crystal	system	functional	remark	result
dissociative attachment process e + HCN → H⁻ + CN in the gas phase	parent molecule: hydrogen cyanide	PBE0-D3(BJ)//ωB97X-D3(BJ)	not checked against measurements	0 K thermochemical threshold energy 4.84 eV
aqueous cleavage of the Sn-O bond of Sn(OH)3-OZn(OH)(H2O)2 (a cluster model of an oxide of In, Ga, Zn or Sn, such as IGZO or ITO) by H2O2 (keeping its O-O bond)	3 additional explicit waters, etchant concentration 1 mol/L, via initial coordination of the entering group to the metal	ωB97M-V/SMD//B3LYP-D4	this method missed its lab check; includes the metal's uptake of water; the metal may hold too few waters; forms with a further bridge, which can be much lower, were left out	ΔG of the product complex vs. separated reactants (25 °C) -52.6 kJ mol⁻¹
Ga vacancy near the interface of Al2O3 on GaN(0001)	d = 4.2 Å from interface 2 into GaN, (000-1) N-face of GaN abutting Al2O3, NN: 4 N	r²SCAN	one site in one model; a metastable level in HSE06; the defect moves or rebonds away from this site; includes a wider rearrangement of the stack; not converged with the cell's size; the same calculation in HSE06 missed its lab check	thermodynamic charge transition level ε(+3/+2) referenced to the GaN valence band maximum 0.68 eV
CpH(ads) → Cp(ads) + H(ads) on Rh(111)	-	harmonic transition-state theory on RPBE//rev-vdW-DF2	-	log10 of the forward rate constant in s⁻¹ at 200 °C 10.3; log10 of the forward rate constant in s⁻¹ at 300 °C 10.9; log10 of the forward rate constant in s⁻¹ at 400 °C 11.2; log₁₀(k_−1/s⁻¹), reverse step, per site with θ = 1 for each reacting adsorbate, T = 300 °C 5.3; base-10 logarithm of the reactive sticking coefficient at 300 °C -0.6
a-InGaZnO4	Zn atom (bonded to 4 O; 2.42 Å from the defect) at interstitial H (charge +1; as a hydroxyl; nearest metals Zn at 2.4 Å, Ga at 2.5 Å, In at 2.8 Å, In at 2.9 Å and Zn at 2.9 Å)	LAK on r2SCAN geometries	such values missed their lab check; a learned potential made the glass; includes a lasting rearrangement of the glass	C_Q(⁶⁷Zn) 19.1 MHz
Ir(111), with a quarter layer of O in fcc hollows (2×2)	F atom (bonded to C; one of 5 alike) of intact adsorbed hexafluorobutadiene, coverage 0.98 per nm²	r2SCAN+rVV10	at best metastable, as a reacted form is lower; a bond of the surface opens	internuclear distance of the fluorine-carbon bond 1.34 angstrom; height above the topmost non-hydrogen atom of the adsorbate-free surface 2.7 angstrom
gas-phase HfF2⁺ production via e⁻ + HfF2(NH3) → HfF2⁺ + NH3 + 2e⁻	-	PBE0-D3(BJ)//ωB97X-D3(BJ)	not checked against measurements; the spin-orbit correction may lower a closed shell slightly too much	0 K thermochemical threshold energy 8.46 eV
wurtzite Zn0.67Mg0.33O with 8.33% of the anions replaced by Se	no applied stress, one SQS realization with cell contents Zn32Mg16O44Se4	DFT-LDA	the same calculation in r2SCAN+rVV10 missed its lab check	high-frequency dielectric constant perpendicular to the c axis 4.41; ion-clamped dielectric constant parallel to c 4.58